DFT results

zinc-blende gallium phosphide (No. 216), (Si_Ga–V_Ga) defect complex, charge +1, spin 3/2, about Cs symmetry, nucleus: P with 4 Ga at 2.36 to 2.37 Å, 3.79 Å from the atom with the most spin
functional: PBEsol on HSE06 geometries
remark: the ground state is unsure; not a gapped ground state in this method; the isotropic part lacks core polarization; in a test radical the isotropic part was over 25% off the all-electron value
isotropic ³¹P hyperfine coupling constant: 10.9 MHz
³¹P anisotropic hyperfine coupling constant b (A∥ = a + 2b): 6.06 MHz